Calculated properties

r2SCAN run on Au1 Cs1 S1 (space group Cmcm), antimony dopant on a sulfur site, 1 in 8 finished: net spin magnetization integrated over the cell = 1 μ_B, largest local magnetic moment (spin contribution) = 0.293 μ_B
LDA run on Ge1 In2 Ni1 O6 (space group R3), neutral nickel antisite on the germanium site, 40-atom cell finished: net spin magnetization integrated over the cell = 8 μ_B, largest local magnetic moment (spin contribution) = 1.526 μ_B
optB88-vdW run on Bi1 Mg2 O6 P1 (space group Cmcm), germanium dopant on a phosphorus site, 1 in 4 finished: net spin magnetization integrated over the cell = 1 μ_B, largest local magnetic moment (spin contribution) = 0.512 μ_B
PBEsol run on C2 N3 Ti2 W3 (space group P3m1), neutral vacancy on the nitrogen sublattice (site 3 of 3), 40-atom cell (remark: doubtful) finished: net spin magnetization integrated over the cell = 0.000 μ_B
TM run on Ca4IrO6 (space group R-3c), Hf substituting for Ca (6-fold site), 1 in 16 finished: net spin magnetization integrated over the cell = 2 μ_B, largest local magnetic moment (spin contribution) = 0.509 μ_B
PBEsol run on Ge2 Si1 Sn1 (space group P3m1), bismuth dopant on a tin site (site 1 of 4), 1 in 12 (remark: doubtful) finished: net spin magnetization integrated over the cell = 0.346 μ_B, largest local magnetic moment (spin contribution) = 0.027 μ_B
LDA run on Ba1 Mo1 O4 (space group C2/c), germanium dopant on a molybdenum site, 1 in 4 finished: net spin magnetization integrated over the cell = 2 μ_B, largest local magnetic moment (spin contribution) = 0.569 μ_B
BEEF-vdW run on InGa6P3As4 (space group R3m), Fe substituting for Ga (site 1 of 6), 1 in 18 (remark: doubtful: the moment doesn't fit the electron count, so bands are partly filled on this k-mesh) finished: net spin magnetization integrated over the cell = 4.488 μ_B, largest local magnetic moment (spin contribution) = 3.316 μ_B
rVV10 run on Hf3 S9 Se1 Zr2 (space group P3m1), chlorine dopant on a sulfur site (site 7 of 9), 1 in 27 (remark: doubtful) finished: net spin magnetization integrated over the cell = 0.491 μ_B, largest local magnetic moment (spin contribution) = 0.070 μ_B
r2SCANh run on Ba3 O9 Sr1 Ta2 (space group P-3m1), cesium dopant on a barium site (12-fold site), 11.1% Cs finished: net spin magnetization integrated over the cell = 1 μ_B, largest local magnetic moment (spin contribution) = 0.130 μ_B
HSE12 run on Nb2 Re1 Se8 W1 (space group Pmm2), neutral rhenium antisite on the selenium site (site 4 of 4), 24-atom cell finished: net spin magnetization integrated over the cell = 1 μ_B, largest local magnetic moment (spin contribution) = 0.692 μ_B
PBEsol run on As4 Ga4 In3 P3 (space group R3m), cadmium dopant on an indium site (next to 4 As), 1 in 9 (remark: doubtful: it relaxed to a cell whose proportions differ from the given one's by over 8%) finished: net spin magnetization integrated over the cell = 0.247 μ_B, largest local magnetic moment (spin contribution) = 0.024 μ_B
AM05 run on Ag1 Au1 H6 Rb2 (space group I4/mmm), neutral vacancy on the silver sublattice, 40-atom cell finished: net spin magnetization integrated over the cell = 1 μ_B, largest local magnetic moment (spin contribution) = 0.204 μ_B
r2SCAN+rVV10 run on K2 Li2 O4 Pb1 (space group C2/m), neutral vacancy on the lithium sublattice, 27-atom cell finished: net spin magnetization integrated over the cell = 1 μ_B, largest local magnetic moment (spin contribution) = 0.709 μ_B
PBEsol run on CaLa2Se4 (space group P2/m), neutral Ca-on-La antisite (site 1 of 2), 28-atom cell (remark: doubtful) finished: net spin magnetization integrated over the cell = 0.428 μ_B, largest local magnetic moment (spin contribution) = 0.072 μ_B
r2SCAN+rVV10 run on Co2 Rh9 Zn1 (space group P4/mmm), neutral oxygen in an interstitial position, 48-atom cell (remark: doubtful) finished: net spin magnetization integrated over the cell = 32.16 μ_B